First-principles data

[r2SCAN+rVV10] unsupported ultrathin film of rutile-phase TiO2 (P42/mnm) consisting of 6 cation planes parallel to (110), (2×1) surface supercell, unpassivated, 2 Dy_Ti + 1 V_O per 38 Å², dopants in the top cation layer (remark: not checked against measurements; includes a lasting rearrangement of the host): layer-resolved mean bond-vector change on doping, cation layer 1 from the dopant side = 1.11 Å, layer-resolved mean bond-vector change on doping, cation layer 2 from the dopant side = 0.28 Å, layer-resolved mean bond-vector change on doping, cation layer 3 from the dopant side = 0.10 Å, layer-resolved mean bond-vector change on doping, cation layer 4 from the dopant side = 0.05 Å, layer-resolved mean bond-vector change on doping, cation layer 5 from the dopant side = 0.03 Å, layer-resolved mean bond-vector change on doping, cation layer 6 from the dopant side = 0.01 Å
[r2SCAN ΔSCF on HSE06 geometries] SiO2 on (110)-oriented Si0.75Ge0.25 strained to match the silicon lattice, O atom (bonded to 1 H at 0.97 Å and 2 Si at 1.74 to 1.87 Å; bonded to the added H; 1.0 Å into the amorphous SiO2 from the interface) at interstitial H (charge +1; 1.2 Å into the amorphous SiO2 from the interface) in a stack (remark: atoms' shifts narrowly missed their lab check; one small model of the interface): ΔEB(O 1s) relative to the same atom in the defect-free system = 3.30 eV
[HSE06 on r2SCAN geometries] amorphous indium zinc oxide with an atomic In:Zn ratio of 2:1, O atom (bonded to 2 In and 1 Zn; to 3 In and 1 Zn without the defect; 2.86 Å from the defect) at an O vacancy (charge +2; the missing O was bonded to 3 In; nearest metals In at 2.0 Å, In at 2.3 Å, Zn at 3.3 Å, In at 3.3 Å and In at 3.6 Å) (remark: such values missed their lab check; a learned potential made the glass; the structure isn't a minimum in HSE06; includes a lasting rearrangement of the glass; the sign means little, as η is near 1): C_Q(¹⁷O) = 3.73 MHz
[r2SCAN on r2SCAN+rVV10 geometries] adsorbate-free Al (111) facet, N atom (bonded to 2 C and Si) of intact adsorbed SiMe2(NMe2)2, adsorption density 0.91 nm⁻² (remark: the hole is probably overscreened in this small cell; a charge-transfer final state, so the main line may lie higher): Bader charge of N with the core hole (hole charge included) = -1.34 e, core-hole-induced increase in the adsorbate's Bader electron count (overestimates CT) = 0.55
[transition-state theory on RPBE with r2SCAN+rVV10's prefactor] single Al adatom on 1.5% biaxially tensile-strained Cu(110) (remark: not checked against measurements; the prefactor is assumed, and may be tenfold off): single-path rate of place exchange between adatom and surface atom at 25 °C = 3.8e+09 s⁻¹, single-path rate of place exchange between adatom and surface atom at 100 °C = 1.5e+10 s⁻¹, single-path rate of place exchange between adatom and surface atom at 250 °C = 7.1e+10 s⁻¹
[harmonic transition-state theory on optB88-vdW//rev-vdW-DF2] the reaction Al(hfac)* → Al* + hfac* on Rh(100), hfac: hexafluoroacetylacetonate (remark: the same calculation in rev-vdW-DF2 missed its lab check on barriers; a lower path, on which other bonds change too, may exist): log10 of the forward rate constant in s⁻¹ at 200 °C = 0.0, log10 of the forward rate constant in s⁻¹ at 300 °C = 2.3, log10 of the forward rate constant in s⁻¹ at 400 °C = 3.9, log10 of the reverse rate constant in s⁻¹ at 300 °C, per site at unit coverages = 5.6
[ωB97M-V//ωB97X-D3(BJ)] gaseous Cr(C2H4)(CO)3, name: tricarbonyl(ethylene)chromium (remark: not checked against measurements): adiabatic electron affinity = 1.49 eV
[r2SCAN+rVV10] ZrCl4 on freestanding 1L-MoSe2, associative (non-dissociative) adsorption at 0.66 nm⁻²: q_ads (Bader, net) = -0.02 e, adsorption-induced vacuum level shift = 0.08 eV